Calculated properties

Compound & Symmetry & Functional & Average volume per atom [A^3/atom] \\
\hline
AgCuSn & No. 187 & PBEsol & 18 \\
Heusler HfRu$_2$Sn & - & PET-OMat-S (machine-learned potential) & 17 \\